PdCuTe4 (P2/m), neutral H interstitial, 24-atom cell | HSE06 | mean density of states in a window of roughly ±0.4 eV centred on E_F 0.425 states/eV per atom
TaRuB (Pmma), neutral Ru vacancy (3-fold site), 36-atom cell, from the pure elements | PBEsol | formation enthalpy 2.61 eV
Na3LiWO5 (P-1) | HSE06 | atomic volume 11.5 Å³/atom
MgBi2F12 (P-1), O substituting for F (site 4 of 6), 1 in 24 | rVV10 | calculated largest eigenvalue gap in the neighborhood of the Fermi level 1.127 eV | calculated electronic gap between occupied and empty levels 1.127 eV
MnFe₂Co₂ (P3m1), Cr on the Mn site (CrMn) (next to 6 Co and 6 Mn), with 16.7% chromium | PBEsol (remark: doubtful) | unit-cell edge length a 2.440 angstrom | lattice constant c 19.46 angstrom | ⟨d⟩ from the doped site to its 12 NNs 2.423 angstrom | ΔV/V (per-atom volumes) 0.423 %
Ag₄SiGeS₆ (P2₁) | PBEsol | harmonic average of the effective mass of holes over crystal directions 1.854 m0
Al2Te3 (Cc), (010) surface, 6.3 Å film | r²SCAN | electron affinity χ 4.08 eV
L10 VIr (P4/mmm), Ga on the Ir site (Ga_Ir), with 25% gallium | PBEsol+DMFT | long-time d-shell moment in the paramagnet (maximum over sites) 0.310 μ_B | max. d-shell μ_inst 1.888 μ_B